SrLaZn2Si2 (11-20) (P-3m1, No. 164), t_film = 6.3 Å by HISS => DOS within ~0.2 eV of E_F 0.282 states/eV per atom
Y2RuNi (P4/mmm, No. 123) by r²SCAN (remark: doubtful) => DOS within ~0.2 eV of E_F 0.443 states/eV per atom, mean Fermi velocity ⟨v_F⟩ 4.500 10⁵ m/s
TiTa2 (110) (I4/mmm, No. 139), t_film = 13.9 Å by r2SCAN+SOC => DOS within ~0.2 eV of E_F 1.516 states/eV per atom
YRh2Ga2 (100) (P4/nmm, No. 129), t_film = 8.4 Å by HISS => DOS within ~0.2 eV of E_F 0.350 states/eV per atom
Ti2PSe2 (R-3m), sheet, 3 layers by r2SCAN+D3(BJ) => DOS within ~0.2 eV of E_F 0.391 states/eV per atom
SmCoGe, thin film exposing the (100) face, ~11 Å thick, outermost Ge replaced by Sn by PBEsol (remark: doubtful) => DOS within ~0.2 eV of E_F 3.438 states/eV per atom, spin polarization P close to the Fermi level 84.76 %, maximum site-projected spin moment 5.576 Bohr magnetons
Ir2CoAl (11-20) (P3m1, No. 156), t_film = 6.8 Å by LDA => DOS within ~0.2 eV of E_F 1.206 states/eV per atom, spin polarization P close to the Fermi level -23.58 %, maximum site-projected spin moment 1.293 Bohr magnetons
Mg3RhAl3Si2 (P-62m), (10-10) surface, 17.4 Å film by r2SCAN+SOC => DOS within ~0.2 eV of E_F 0.323 states/eV per atom
Hf2TaMoSi2 (100) (Pmn21, No. 31), t_film = 3.5 Å by HSE06 => DOS within ~0.2 eV of E_F 0.628 states/eV per atom
HfN (P63/mmc, No. 194) by HISS => DOS within ~0.2 eV of E_F 0.213 states/eV per atom
Mn2Fe (C2/c, No. 15) by PBEsol => DOS within ~0.2 eV of E_F 1.082 states/eV per atom
V3Ru2Ga2 (R-3m, No. 166) by r²SCAN => DOS within ~0.2 eV of E_F 0.350 states/eV per atom
HfPtCuIn (F-43m), (110) surface, 6.8 Å film by HSE06 (remark: doubtful) => DOS within ~0.2 eV of E_F 0.549 states/eV per atom
Au2Ga2Sb (0001) (P63/mmc, No. 194), t_film = 19.2 Å by PBEsol+D3(BJ) (remark: doubtful) => DOS within ~0.2 eV of E_F 0.273 states/eV per atom
MgLaPd2 (R-3m, No. 166) by TM => DOS within ~0.2 eV of E_F 0.487 states/eV per atom, mean Fermi velocity ⟨v_F⟩ 4.956 10⁵ m/s
SrCaAg (001) (C2/m, No. 12), t_film = 14.5 Å by MS-PBEl => DOS within ~0.2 eV of E_F 0.830 states/eV per atom
Pd2AuCuSn4 (10-10) (P-3m1, No. 164), t_film = 10.7 Å by HSE06 => DOS within ~0.2 eV of E_F 0.411 states/eV per atom
Ga3NAsSb (Imm2, No. 44) by r2SCAN+SOC => DOS within ~0.2 eV of E_F 0.176 states/eV per atom
Fe2Pt (I41/amd), (001) surface, 5.6 Å film by r²SCAN => DOS within ~0.2 eV of E_F 0.741 states/eV per atom, spin polarization P close to the Fermi level -63.42 %, maximum site-projected spin moment 3.421 Bohr magnetons
Sc2Hf2Co3 (0001) (R-3m, No. 166), t_film = 14.0 Å by r2SCAN+rVV10 => DOS within ~0.2 eV of E_F 0.381 states/eV per atom
PdNiSn4 (101) (P4/mmm, No. 123), t_film = 11.0 Å by PBEsol => DOS within ~0.2 eV of E_F 0.503 states/eV per atom
HfMnIr2 (Fm-3m, No. 225) by PBEsol => DOS within ~0.2 eV of E_F 0.269 states/eV per atom, mean Fermi velocity ⟨v_F⟩ 4.056 10⁵ m/s, spin polarization P close to the Fermi level -32.74 %, maximum site-projected spin moment 3.876 Bohr magnetons
TiV5 (100) (Cmmm, No. 65), t_film = 8.6 Å by PBEsol => DOS within ~0.2 eV of E_F 1.667 states/eV per atom
ZrTi2WN2 (Amm2, No. 38) by MS0 => DOS within ~0.2 eV of E_F 0.527 states/eV per atom